First-principles data

formula & space group & case & experiment & functional & remark & vacuum work function [eV] \\
\hline
YScSb2 & - & (001) slab, ~8 Å slab cut parallel to the {110} planes of the cubic parent structure & - & PBEsol+SOC & - & 4.0 \\
SrMgLaIn & - & (110) slab, thickness ~14 Å, Pb replacing the outermost In atoms & - & r²SCAN & - & 3.3 \\
Mn2NiAl3 & P4/mmm & (110) surface, 7.8 Å film & - & MGGAC & - & 4.6 \\
Nb4GeC2Sb(11-20) surface & P-6m2, No. 187 & 6.5 Å thick layer & - & r²SCAN & - & 4.1 \\
PtAu3(110) surface & Pmmm, No. 47 & 7.0 Å thick layer & - & HSE06 & doubtful & 5.3 \\
Y2Pt2Bi & P4/mbm & (100) surface, 15.8 Å film & - & LDA & - & 3.6 \\
Ni3Cu7(110) surface & C2/m, No. 12 & 10.2 Å thick layer & - & PBEsol & - & 4.8 \\
Co5Si(101) surface & P4/mmm, No. 123 & 7.4 Å thick layer & - & r²SCAN & - & 4.4 \\
Sc4AgCu2Ga(10-10) surface & R-3m, No. 166 & 5.4 Å thick layer & - & r²SCAN & - & 3.5 \\
Sc4Au3In(11-20) surface & R-3m, No. 166 & 12.0 Å thick layer & - & r2SCAN+SOC & - & 3.8 \\
MgFe4Rh5(110) surface & P4/mmm, No. 123 & 6.3 Å thick layer & - & r²SCAN & - & 4.7 \\
RhCu & I41/amd & (110) surface, 11.7 Å film & - & r²SCAN & - & 4.6 \\
CaZn2Al2(110) surface & P4/nmm, No. 129 & 8.3 Å thick layer & - & r²SCAN & - & 3.9 \\
BaNiSb & P213 & (001) surface, 13.6 Å film & - & HISS & - & 3.3 \\
hcp Ru & P63/mmc & (10-11) surface, 4.1 Å film & Ru (hcp, P63/mmc): work function 4.71 eV (298 K) & r²SCAN & - & 5.0 \\
MgFe2(10-10) surface & P63/mmc, No. 194 & 8.3 Å thick layer & - & r2SCAN+rVV10 & - & 3.9 \\
SrAu2Al2(100) surface & I4/mmm, No. 139 & 6.5 Å thick layer & - & v2-sregTM & - & 3.6 \\
Hf5Zn3 & P4/mmm & (110) surface, 4.5 Å film & - & PBEsol & - & 4.2 \\
Ba5Sr2(11-20) surface & R-3m, No. 166 & 10.2 Å thick layer & - & PBEsol & - & 2.5 \\
NbMo2Se4Te2 & - & sheet & - & AM05 & doubtful: the cell's symmetry or starting geometry may have kept it from a lower structure & 5.1 \\
Fe3Al2Si(10-10) surface & P63/mmc, No. 194 & 8.3 Å thick layer & - & HISS & - & 4.5 \\
SrCaAuAl & Amm2 & (110) surface, 10.9 Å film & - & r²SCAN & - & 3.1 \\
Ca2Pd2In3 & - & (110) film, about 8 Å thick (on the ordered crystal's own axes) & - & r²SCAN & - & 3.2 \\
SrIr2Si2(100) surface & I4/mmm, No. 139 & 4.1 Å thick layer & - & r²SCAN & - & 4.0 \\